Simulation summary

1. KAs2 (C2/m): GGA-PBEsol calculated band gap 0.35 eV
2. hexagonal Ni₂PTe₂ (P6₃/mmc, #194), two-dimensional (2D) nanosheet, 3 ML: r2SCAN+rVV10 calculated band gap 0.00 eV
3. rhombohedral Br₆CaIn₂Pb (R3, #146): HSE calculated widest gap near the Fermi level 3.790 eV, calculated gap between filled and empty levels 3.790 eV
4. monoclinic Nb₃Ru₅Ta₂ (P2/m, #10): BEEF-vdW density of states within about 0.4 eV of the Fermi level 0.620 states/eV per atom
5. monoclinic AlAs₂Ga₅Sb₄ (Cm, #8), neutral interstitial hydrogen atom, pure-element reservoirs, 36-atom supercell: SevenNet-l3i5 (machine-learned potential) formation energy 1.25 eV
6. Pd2AuAg2In2 (C2/m), (100) surface, 4.6 Å film: r²SCAN (remark: doubtful) density of states within about 0.2 eV of the Fermi level 0.389 states/eV per atom
7. orthorhombic HfMg₃Ni₃Zr₂ (Amm2, #38): DFT-LDA density of states within about 0.4 eV of the Fermi level 0.872 states/eV per atom
8. orthorhombic chromium diarsenide (Cmc2₁, #36), (010) facet, t_film = 17.0 Å: r²SCAN mean distance to the nearest neighbour 2.439 Å, distance between the film's outermost nuclei 16.18 Å, shortest distance between two atoms 2.403 Å
9. tetragonal Ga₄Mg₅Zn (P4/mmm, #123), (110) facet, t_film = 7.0 Å: r2SCAN+SOC (remark: doubtful: the cells may differ in a second way, such as a distortion that only some of them made, so their differences needn't come from the stated change) work function 4.03 eV
10. tetragonal Ir₄La₂Si₃V (P4̄m2, #115), neutral iridium vacancy defect (site 2 of 3), supercell size: 30 atoms: r2SCAN+D3(BJ) density of states within about 0.4 eV of the Fermi level 0.611 states/eV per atom, spin polarisation near the Fermi level -6.96 %, net spin moment of the cell 3.26 μB, largest spin moment on one atom 1.020 μB
11. tetragonal Bi₃Pd₁₂Pt (P4/mmm, #123): r²SCAN lattice constant a 4.049 Å, lattice constant c 16.26 Å
12. trigonal Si₅Sn₃ (P3m1, #156): DFT-LDA density of states within about 0.4 eV of the Fermi level 0.209 states/eV per atom
13. tetragonal CaS₃Sn₂ (I4/mmm, #139), (110) facet, t_film = 8.6 Å: HSEsol calculated band gap 1.10 eV
14. tetragonal CoTa₈ (I4/mmm, #139), (110) facet, t_film = 6.8 Å: EAM (force field) surface energy 2.06 J/m2
15. tetragonal CdGeK₂Se₄ (I4̄, #82): r²SCAN volume 30.8 Å³/atom
16. triclinic BrI₃LiMnNa (P1, #1): r²SCAN mean distance from Br to its 3 nearest neighbours 2.630 Å
17. monoclinic Cd₂MgS₇Zn₄ (Cm, #8): HSE calculated widest gap near the Fermi level 2.967 eV, calculated gap between filled and empty levels 2.967 eV
18. La2IrAgZn (P-1), neutral Zn-on-La antisite (3-fold site), 30-atom cell, from the pure elements: rev-vdW-DF2 (remark: doubtful: it includes the strain energy of another functional's geometry) formation energy 1.35 eV
19. monoclinic H₆NC₂OCl (P2₁/m, #11), arsenic dopant on a carbon site (next to 3 H), substituted fraction x = 1/8: PBEsol+D3 net spin moment of the cell 1 μB, largest spin moment on one atom 0.166 μB
20. monoclinic CsSe₂V (C2/c, #15): SevenNet-l3i5 (machine-learned potential) shear modulus (Hill average) 5.83 GPa, Young's modulus (Hill average) 14.79 GPa, Poisson's ratio (Hill average) 0.269, longitudinal speed of sound in a polycrystal 2.143 km/s, transverse speed of sound in a polycrystal 1.204 km/s, elastic Debye temperature 121.6 K
21. triclinic La₄S₅Se₃ (P1, #1): MACE-MPA-0 (machine-learned potential) formation energy -1.82 eV/atom
22. rhombohedral Fe₂Sb₃ (R3̄c, #167): HISS magnetic moment 0.74 μB/atom
23. GaAl6PAs6 (R3m), neutral P interstitial, 42-atom cell: DFT-LDA calculated gap between filled and empty levels 0.000 eV
24. FePtNi3 (Cm): GGA-PBEsol calculated band gap 0.00 eV